DFT results

quartz (silicon(IV) oxide) in P3₂21, #154, N interstitial, charge 0, spin 1/2, about C1 symmetry, nucleus: Si with 3 O at 1.60 to 1.61 Å and 1 N at 1.74 Å, 2.41 Å from the atom with the most spin | HSE (remark: the isotropic part lacks core polarization) | principal ²⁹Si hyperfine value (smallest in size) 15.2 MHz | principal ²⁹Si hyperfine value (middle in size) 17.0 MHz | principal ²⁹Si hyperfine value (largest in size) 18.9 MHz
diamond cubic elemental silicon, Cd substitutional, charge -1, spin 1/2, about Cs symmetry, nucleus: Si with 4 Si at 2.35 to 2.36 Å, 3.72 Å from the atom with the most spin | HSE (remark: sensitive to the k-mesh; the isotropic part lacks core polarization) | principal ²⁹Si hyperfine value (smallest in size) -14.2 MHz | principal ²⁹Si hyperfine value (middle in size) -14.8 MHz | principal ²⁹Si hyperfine value (largest in size) -27.7 MHz